Computed values

1. delta-Al₃FeSi₂ (space group Pbcn, orthorhombic), inner-shell 2p electrons of Si atoms, reference: silicon, in space group 227: DFT-r2SCAN core-level binding energy referenced to the Fermi level 98.95 eV, ΔBE 0.16 eV, initial-state term of the binding energy shift ΔE_B 0.59 eV, screening contribution to the core-level shift -0.43 eV
2. Ruddlesden–Popper Sr3V2O7 (space group I4/mmm), V 2p core level, reference: vanadium, in space group 229: DFT-r2SCAN core-level binding energy referenced to the Fermi level 512.92 eV, ΔBE 0.82 eV, initial-state term of the binding energy shift ΔE_B 2.26 eV, screening contribution to the core-level shift -1.44 eV
3. fluorite-type Sn₂Pt (space group Fm3̄m, cubic), inner-shell 3d5/2 electrons of Sn atoms: DFT-HSE06 core-level binding energy referenced to the Fermi level 482.68 eV
4. Sr2Nb5O9 (space group P4/mmm), O 1s core level, reference: IrO2, in space group 136: DFT-r2SCAN core-level binding energy referenced to the Fermi level 531.07 eV, ΔBE 1.07 eV, initial-state term of the binding energy shift ΔE_B 0.38 eV, screening contribution to the core-level shift 0.69 eV